Calculated properties

We ran HSE06 hybrid DFT on HfGeO4 in I41/amd and found that its net spin moment is 0.0 Bohr magnetons per atom. We ran r2SCAN meta-GGA on cuprite-type gold(I) oxide and found that its net spin moment is 0.0 Bohr magnetons per atom. We ran r2SCAN meta-GGA on trigonal BaCd$_2$P$_2$ in P-3m1 and found that its net spin moment is 0.0 Bohr magnetons per atom. When tetragonal Na$_2$Li$_2$PdH$_4$ in I4/mmm is calculated with r2SCAN meta-GGA, the net spin moment is 0.0 Bohr magnetons per atom. We ran r²SCAN+rVV10 on ferroelectric LiTaO3 in R3c and found that its net spin moment is 0.0 Bohr magnetons per atom. We ran r2SCAN meta-GGA on trigonal Li$_3$BiBr$_3$Cl$_3$ in P31m and found that its net spin moment is 0.0 Bohr magnetons per atom. We ran r2SCAN meta-GGA on tetragonal Mg$_2$SnGeP$_4$ in I-42m and found that its net spin moment is 0.0 Bohr magnetons per atom. When Sm3Er3Tl2 in Im-3m is calculated with r2SCAN meta-GGA (remark: 4f moments left out), the net spin moment is 0.4 Bohr magnetons per atom. When rhombohedral YSn$_3$As$_4$ in R-3m is calculated with r2SCAN meta-GGA, the net spin moment is 0.0 Bohr magnetons per atom. We ran rev-vdW-DF2 on monoclinic GeOF$_2$ in C2/c and found that its net spin moment is 0.0 Bohr magnetons per atom. We ran r2SCAN meta-GGA on LaInGeO in P4/nmm and found that its net spin moment is 0.0 Bohr magnetons per atom. We ran r²SCAN+rVV10 on tetragonal BaLa$_2$S$_4$ in I-42d and found that its net spin moment is 0.0 Bohr magnetons per atom.